Calculations on a (110)-oriented tetragonal germanium phosphide surface in #107 (7.5-Å-thick slab) with HISS (remark: doubtful: it includes the strain energy of another functional's geometry) yield a surface energy of 0.7 J/m².
Calculations on the (10-11) surface of Ca5Pb3 in P63/mcm (10.4 Å film) with DFT (PBEsol) yield a surface energy of 0.6 J/m².
With DFT (PBEsol), we obtain for a (110)-oriented Ca2Ti3O8 surface in #12 (10.4-Å-thick slab) a surface energy of 0.9 J/m².
With PET-OMAD-S (machine-learned potential), we obtain for a (100)-oriented Li4CuNBr2 surface in #71 (7.3-Å-thick slab) a surface energy of 0.8 J/m².
Calculations on the (10-10) surface of Hf2Fe3Sn in P63/mmc (8.8 Å film) with hybrid DFT (HSE06) (remark: doubtful: it includes the strain energy of another functional's geometry) yield a surface energy of 2.2 J/m².
Calculations on a (101)-oriented ThCr2Si2-type RbCo2Se2 surface (11.0-Å-thick slab) with DFT (r2SCAN) yield a surface energy of 0.4 J/m².
With PET-OMAD-S (machine-learned potential), we obtain for a (110)-oriented ScPd5Zn4 surface in #123 (4.5-Å-thick slab) a surface energy of 1.2 J/m².
With hybrid DFT (HSE06), we obtain for the (110) surface of Co3Pt5 in P4/mmm (5.7 Å film) (remark: doubtful: it includes the strain energy of another functional's geometry) a surface energy of 2.0 J/m².
Calculations on a (101)-oriented Sc2Sb surface in #129 (7.3-Å-thick slab) with HISS+SOC (remark: doubtful: it includes the strain energy of another functional's geometry) yield a surface energy of 1.5 J/m².
With HISS, we obtain for a (001)-oriented EuIrSn2 surface in #63 (11.2-Å-thick slab) (remark: doubtful: it includes the strain energy of another functional's geometry) a surface energy of 1.1 J/m².
Calculations on a (001)-oriented MoNi3 surface in #59 (4.4-Å-thick slab) with EAM (force field) yield a surface energy of 1.7 J/m².
With HISS, we obtain for the (100) surface of Co2AgCu in I4/mmm (5.3 Å film) (remark: doubtful: it includes the strain energy of another functional's geometry) a surface energy of 0.9 J/m².
With BLYP, we obtain for the (010) surface of NaAgN2O4 in Fdd2 (8.3 Å film) (remark: doubtful: it includes the strain energy of another functional's geometry) a surface energy of 0.2 J/m².
With PET-OMat-S (machine-learned potential), we obtain for a (001)-oriented La3NPBi surface in #11 (9.3-Å-thick slab) a surface energy of 0.6 J/m².
With DFT (r2SCAN), we obtain for the (10-10) surface of Hf3Zr3GaBi2 in P-62m (6.6 Å film) a surface energy of 1.5 J/m².
Calculations on a (001)-oriented SrPd4Si2 surface in #136 (7.5-Å-thick slab) with DFT (r2SCAN) yield a surface energy of 1.4 J/m².